C11b WSi₂, spin-orbit: if heavy by the bands' velocities (r2SCAN, with PBEsol's spin-orbit correction) -> plasma energy ħω_p (r2SCAN) 2.65 eV; vs experimental value: plasma energy 1.8 eV (along c, optical)
LuZrPd₆ [No. 225], spin-orbit: if heavy by the bands' velocities (r2SCAN, with PBEsol's spin-orbit correction) -> plasma energy ħω_p (r2SCAN) 4.09 eV
Ti₅HgB₈ [No. 47] by r²SCAN -> plasma energy ħω_p (r2SCAN) 2.56 eV, r2SCAN square-wire resistivity ρ (w = 8 nm, T = 300 K) 42.7 micro-ohm cm, r2SCAN electron-phonon resistivity at 77 K in the Ziman approximation 1.67 micro-ohm cm, Drude momentum relaxation time at T = 300 K calculated with r²SCAN 29.8 fs, temperature coefficient of the phonon-limited resistivity at 300 K in r2SCAN 0.487 % per K, resistivity anisotropy ρ_max/ρ_min (r2SCAN) 2.14
RbPt₆Cd₆ [No. 71] by r²SCAN -> plasma energy ħω_p (r2SCAN) 4.09 eV, r2SCAN square-wire resistivity ρ (w = 8 nm, T = 300 K) 27.5 micro-ohm cm, r2SCAN electron-phonon resistivity at 77 K in the Ziman approximation 4.70 micro-ohm cm, Drude momentum relaxation time at T = 300 K calculated with r²SCAN 13.2 fs, temperature coefficient of the phonon-limited resistivity at 300 K in r2SCAN 0.343 % per K, resistivity anisotropy ρ_max/ρ_min 2.40